Calculated properties

compound	space group	system	theory	result
Nb	-	-	vdW-DF-cx	density of states N(E) averaged over approximately EF ± 0.2 eV 1.529 states/eV per atom; average Fermi velocity 5.624 10⁵ m/s
FeNaCs2Cl6 double perovskite	Fm-3m, No. 225	+2.25% [001]/[110] shear strain	HSE06	mean NN distance 2.696 Å; smallest first-neighbour distance of cesium 3.663 Å; longest Cs–neighbour distance in the first coordination sphere 3.740 Å
BaPdInAl2	I4mm	-	SevenNet-l3i5 (machine-learned potential)	V/N 24 Å^3/atom
monoclinic ZnSbS3	C2/m, No. 12	-	r²SCAN+D3(BJ)	Sb-site bond length averaged over the 4 nearest neighbours 2.464 Å
tetragonal ordered BeMgSe0.5Te1.5	P-4m2, No. 115	-	HSE06	calculated Eg 2.8 eV
tetragonal Ni2PtSi	I4/mcm, No. 140	-	MACE-MPA-0 (machine-learned potential)	elastic stiffness constant C44 79.78 GPa; Hill-averaged Poisson ratio 0.330; polycrystalline longitudinal sound velocity 5.165 km s⁻¹; polycrystalline transverse sound velocity 2.600 km s⁻¹; elastic-constant Debye temperature TD 376.8 K
tetragonal HfCu2MgTe4	I-42m, No. 121	-	PBEsol	softest optical mode frequency at q = 0 (negative if unstable) 38.38 cm-1
orthorhombic Mg3PdIr2	Cmmm, No. 65	-	HSE06	compression modulus 139 GPa